Bi2CuSr7 in Cmc2_1, #36, (110)-oriented surface | PET-MAD, on structures that it relaxed and DFT didn't (remark: on (110), next to Sr) | dissociation barrier of adsorbed N2 (MLIP, on MLIP-relaxed structures): 0.97 eV | ETS for N2 dissociation (relaxed and evaluated with an ML potential): -1.15 eV | dissociative adsorption energy of N2 with fragments on neighboring sites, relaxed and evaluated with a machine-learned potential: -2.98 eV